Task: estimate the DFT-PBEsol result for Nb2O8TiZr in Pm.
Answer: mean bond length at the Nb site for 7-fold coordination 2.088 Å